First-principles data

According to PBEsol, magnesium- and silicon-codoped wurtzite GaN, with 8.33% and 8.33% of cation sites occupied, respectively (film orientation (0001), biaxial strain -2%, one Ga₄₀Mg₄Si₄N₄₈ SQS, switching path: uniform, via layered hexagonal) (remark: not checked against measurements) has a ferroelectric switching energy barrier of 620.3 meV per formula unit, an energy of the polarization-reversed state with respect to the starting state, for a fixed dopant arrangement of 2.2 meV per formula unit and a Ps = ΔP/2 along the c axis of 142.9 μC/cm2.
At the HSE06 on r2SCAN+rVV10 geometries level, polar orthorhombic (Pca21) ZrO2 with Sr on 6.25% of the cation sites and compensating vacancies on 3.12% of the O sites ((111) film at 0% biaxial strain, one quasi-random Zr30Sr2O62 cell, uniform polarization reversal with oxygen crossing the cation planes, through Pbcm) (remark: not checked against measurements) shows a ferroelectric switching energy barrier of 144.1 meV per formula unit.
At the HSE06 on r2SCAN+rVV10 geometries level, polar orthorhombic (Pca21) HfO2 with Gd on 12.5% of the cation sites and compensating vacancies on 3.12% of the O sites ((001) film at 0% biaxial strain, one quasi-random Hf28Gd4O62 cell, uniform polarization reversal through the tetragonal structure) (remark: not checked against measurements) shows a ferroelectric switching energy barrier of 43.1 meV per formula unit.
At the r2SCAN+rVV10 level, polar orthorhombic Hf₀.₅Zr₀.₅O₂ (space group 29) with a cation-site Ti fraction of 12.5% ((001) epitaxial film, 0% biaxial strain, alloy modeled by one Hf₁₄Zr₁₄Ti₄O₆₄ SQS, polarization reversal of 32 formula units along the lowest path found without constraints) (remark: not checked against measurements) shows a ferroelectric switching energy barrier of 32.7 meV per formula unit.
At the r2SCAN+rVV10 level, wurtzite GaN with Zn on 8.33% of the cation sites and Zr on 8.33% of the cation sites ((0001) film at 0% biaxial strain, one quasi-random Ga40Zn4Zr4N48 cell, uniform polarization reversal through the layered hexagonal structure) (remark: not checked against measurements) shows a ferroelectric switching energy barrier of 446.8 meV per formula unit, an energy of the polarization-reversed state with respect to the starting state, for a fixed dopant arrangement of 0.3 meV per formula unit and a Ps = ΔP/2 along the c axis of 126.7 μC/cm2.
According to HSE06 on r2SCAN+rVV10 geometries, wurtzite AlN with Ca on 8.33% of the cation sites and Zr on 8.33% of the cation sites ((0001) film at -2% biaxial strain, one quasi-random Al40Ca4Zr4N48 cell, lowest unconstrained path found for polarization reversal in 48 formula units) (remark: not checked against measurements) has a ferroelectric switching energy barrier of 75.2 meV per formula unit.
At the PBEsol level, polar orthorhombic (Pca21) HfO2 with Mg on 3.12% of the cation sites and W on 3.12% of the cation sites (stress-free, one quasi-random Hf30MgWO64 cell, uniform polarization reversal with the polar and spacer layers swapping roles) (remark: not checked against measurements) shows a ferroelectric switching energy barrier of 69.5 meV per formula unit, an energy of the polarization-reversed state with respect to the starting state, for a fixed dopant arrangement of -0.8 meV per formula unit and a Ps = ΔP/2 along the c axis of 53.6 μC/cm2.
According to r2SCAN+rVV10, Pca2₁ ZrO₂ with 3.12% Be on cation sites, compensated by vacancies on 1.56% of O sites (Zr₃₁BeO₆₃ SQS (one configuration), (111) film strained biaxially by +2%, collective polarization reversal, anions crossing the cation planes, Pbcm-mediated) (remark: not checked against measurements) has a ferroelectric switching energy barrier of 168.0 meV per formula unit, an energy of the polarization-reversed state with respect to the starting state, for a fixed dopant arrangement of 19.8 meV per formula unit, a Ps = ΔP/2 along the c axis of 76.2 μC/cm2 and a spontaneous polarisation normal to the film surface, Ps,⊥ of 43.5 μC/cm2.
According to HSE06 on r2SCAN+rVV10 geometries, polar orthorhombic (Pca21) Hf0.5Zr0.5O2 with Ga on 12.5% of the cation sites and compensating vacancies on 3.12% of the O sites ((111) film at 0% biaxial strain, one quasi-random Hf14Zr14Ga4O62 cell, lowest unconstrained path found for polarization reversal in 32 formula units) (remark: not checked against measurements) has a ferroelectric switching energy barrier of 85.4 meV per formula unit.
At the r2SCAN level, Pca2₁ Hf₀.₅Zr₀.₅O₂ with 6.25% Ca on cation sites, compensated by vacancies on 3.12% of O sites (Hf₁₅Zr₁₅Ca₂O₆₂ SQS (one configuration), (001) film strained biaxially by 0%, collective polarization reversal, o-t-o path) (remark: not checked against measurements) shows a ferroelectric switching energy barrier of 44.6 meV per formula unit, an energy of the polarization-reversed state with respect to the starting state, for a fixed dopant arrangement of 38.5 meV per formula unit and a Ps = ΔP/2 along the c axis of 41.5 μC/cm2.
At the r2SCAN+rVV10 level, polar orthorhombic HfO₂ (space group 29) with a cation-site Ce fraction of 12.5% (Hf₂₈Ce₄O₆₄ SQS (one configuration), (111) film strained biaxially by -2%, collective polarization reversal, anions crossing the cation planes, Pbcm-mediated) (remark: not checked against measurements) shows a ferroelectric switching energy barrier of 150.1 meV per formula unit, an energy of the polarization-reversed state with respect to the starting state, for a fixed dopant arrangement of 7.1 meV per formula unit, a Ps = ΔP/2 along the c axis of 69.8 μC/cm2 and a spontaneous polarisation normal to the film surface, Ps,⊥ of 41.6 μC/cm2.
According to r2SCAN+rVV10, polar orthorhombic (Pca21) Hf0.5Zr0.5O2 ((011) film at +2% biaxial strain, one quasi-random Hf16Zr16O64 cell, uniform polarization reversal with the polar and spacer layers swapping roles) (remark: not checked against measurements) has a ferroelectric switching energy barrier of 62.6 meV per formula unit, a Ps = ΔP/2 along the c axis of 48.3 μC/cm2 and a spontaneous polarisation normal to the film surface, Ps,⊥ of 33.5 μC/cm2.
At the LDA level, zinc- and tungsten-codoped wurtzite GaN, with 37.5% and 12.5% of cation sites occupied, respectively (cell relaxed to zero stress, single Ga₂₄Zn₁₈W₆N₄₈ SQS, lowest-energy polarization inversion path found with no imposed uniformity, 48 f.u.) (remark: not checked against measurements; a structure has almost no gap, so the k-mesh may be too coarse) shows a ferroelectric switching energy barrier of 76.9 meV per formula unit.
According to HSE06 on r2SCAN+rVV10 geometries, polar orthorhombic (Pca21) ZrO2 with Sc on 6.25% of the cation sites and Mo on 3.12% of the cation sites (stress-free, one quasi-random Zr29Sc2MoO64 cell, uniform polarization reversal with oxygen crossing the cation planes, through Pbcm) (remark: not checked against measurements) has a ferroelectric switching energy barrier of 161.0 meV per formula unit.
At the r2SCAN+rVV10 level, polar orthorhombic (Pca21) ZrO2 with S on 6.25% of the anion sites (stress-free, Zr32O60S4 cell, uniform polarization reversal through the tetragonal structure) (remark: not checked against measurements; the tetragonal structure is distorted) shows a ferroelectric switching energy barrier of 110.6 meV per formula unit, an energy of the polarization-reversed state with respect to the starting state, for a fixed dopant arrangement of 0.0 meV per formula unit and a Ps = ΔP/2 along the c axis of 65.4 μC/cm2.
According to r2SCAN, wurtzite AlN with Zn on 8.33% of the cation sites and Hf on 8.33% of the cation sites ((0001) film at +3% biaxial strain, one quasi-random Al40Zn4Hf4N48 cell, lowest unconstrained path found for polarization reversal in 48 formula units) (remark: not checked against measurements) has a ferroelectric switching energy barrier of 68.4 meV per formula unit.